| Compound | Space group | System | Functional | Remark | Result |
|---|---|---|---|---|---|
| tetragonal V5WFe4 | P4/mmm | - | TM | doubtful | near-Fermi-level density of states (DOS, window half-width ≈ 0.2 eV) 1.023 states/eV per atom; spin polarization around the Fermi energy 48.79 % |
| monoclinic SbP5 | Cm | - | rev-vdW-DF2 | - | near-Fermi-level density of states (DOS, window half-width ≈ 0.2 eV) 0.086 states/eV per atom |
| hexagonal ZrNi7 | P-6m2 | using the NbNi7 cell parameters | HSE | - | near-Fermi-level density of states (DOS, window half-width ≈ 0.2 eV) 0.314 states/eV per atom; spin polarization around the Fermi energy -25.91 %; maximum atom-resolved spin moment 1.023 Bohr magnetons |
| tetragonal NbCr4Al3 | P4/mmm | - | rVV10 | - | near-Fermi-level density of states (DOS, window half-width ≈ 0.2 eV) 0.675 states/eV per atom; spin polarization around the Fermi energy -8.11 %; Hill-averaged shear modulus GH 86.88 GPa; VRH-averaged elastic modulus E 215.9 GPa; C11 233.8 GPa; C12 106.8 GPa |
| Au6AgAl2 | Fmmm | - | r²SCAN | - | near-Fermi-level density of states (DOS, window half-width ≈ 0.2 eV) 0.242 states/eV per atom |
| monoclinic Ba2YZrO6 | C2/m | at p = 20 GPa | GGA-PBEsol | doubtful: the average over energy may be far from the value at the Fermi level itself, and can even change the other way | near-Fermi-level density of states (DOS, window half-width ≈ 0.2 eV) 0.995 states/eV per atom |
| orthorhombic HfV2N2 | Immm | using the HfTi2N2 cell parameters | HSE | - | near-Fermi-level density of states (DOS, window half-width ≈ 0.2 eV) 0.540 states/eV per atom |
| Cu3AsS3Se | Cm | - | LDA | - | near-Fermi-level density of states (DOS, window half-width ≈ 0.2 eV) 0.162 states/eV per atom |
| orthorhombic Ir2AlB | Cmcm | - | MS1 | - | near-Fermi-level density of states (DOS, window half-width ≈ 0.2 eV) 0.256 states/eV per atom |
| cubic NaAu3VTe4 | P-43m | - | r²SCAN | - | near-Fermi-level density of states (DOS, window half-width ≈ 0.2 eV) 0.318 states/eV per atom; spin polarization around the Fermi energy 92.26 %; maximum atom-resolved spin moment 1.577 Bohr magnetons |
| Hf5Al2N3 | R-3m | +1% uniaxial strain along [11-20] | r²SCAN | - | near-Fermi-level density of states (DOS, window half-width ≈ 0.2 eV) 0.316 states/eV per atom; energy difference ΔE with respect to the unstrained lattice 1.403 meV atom⁻¹; σ (uniaxial, tension positive) 3.052 GPa |
| orthorhombic YCo2Zn | Pmma | - | GGA-PBEsol | - | near-Fermi-level density of states (DOS, window half-width ≈ 0.2 eV) 1.221 states/eV per atom; spin polarization around the Fermi energy -47.20 %; maximum atom-resolved spin moment 1.294 Bohr magnetons |
| tetragonal Sc2FeAlC | P4/mmm | at p = 9 GPa | MVS | - | near-Fermi-level density of states (DOS, window half-width ≈ 0.2 eV) 0.465 states/eV per atom |
| trigonal Y3PdCd2 | P-3m1 | - | TM | - | near-Fermi-level density of states (DOS, window half-width ≈ 0.2 eV) 0.631 states/eV per atom |
| tetragonal ordered W1.5Mo1.5Pt | P-4m2 | - | HSE | - | near-Fermi-level density of states (DOS, window half-width ≈ 0.2 eV) 0.602 states/eV per atom |
| tetragonal ZrTa2Fe3 | P4/mmm | under biaxial strain of +1.2% in the (001) plane | AM05 | - | near-Fermi-level density of states (DOS, window half-width ≈ 0.2 eV) 0.808 states/eV per atom; spin polarization around the Fermi energy 62.17 %; maximum atom-resolved spin moment 0.820 Bohr magnetons; energy difference ΔE with respect to the unstrained lattice 3.722 meV atom⁻¹; mean in-plane stress σ∥ (positive = tensile) 3.442 GPa |
| K2NiF4-type distrontium ruthenate | - | - | AM05 | - | near-Fermi-level density of states (DOS, window half-width ≈ 0.2 eV) 0.489 states/eV per atom |
| MnFe | P-6m2 | P-6m2 order with 64% unlike pairs | HSE | - | near-Fermi-level density of states (DOS, window half-width ≈ 0.2 eV) 0.345 states/eV per atom; spin polarization around the Fermi energy -33.87 %; maximum atom-resolved spin moment 3.902 Bohr magnetons |
| orthorhombic Ta2SnSe4 | Imm2 | - | GGA-PBEsol | - | near-Fermi-level density of states (DOS, window half-width ≈ 0.2 eV) 0.315 states/eV per atom |
| orthorhombic MoW2Ge | Ama2 | - | GGA-PBEsol | - | near-Fermi-level density of states (DOS, window half-width ≈ 0.2 eV) 0.474 states/eV per atom |
| tetragonal La4PSe3 | I4/mmm | under biaxial strain of +2.25% in the (001) plane | HSE | - | near-Fermi-level density of states (DOS, window half-width ≈ 0.2 eV) 0.405 states/eV per atom |
| tetragonal BaCoSn3 | I4mm | - | MS1 | - | near-Fermi-level density of states (DOS, window half-width ≈ 0.2 eV) 0.488 states/eV per atom |
| monoclinic NbSnS4 | P2/m | using the NbPtS4 cell parameters | MS-B86bl | - | near-Fermi-level density of states (DOS, window half-width ≈ 0.2 eV) 0.441 states/eV per atom |
| orthorhombic ordered PbGe0.75Sn0.25 | Cmm2 | under biaxial strain of +1% in the (100) plane | GGA-PBEsol | - | near-Fermi-level density of states (DOS, window half-width ≈ 0.2 eV) 0.291 states/eV per atom; mean in-plane stress σ∥ (positive = tensile) 0.537 GPa |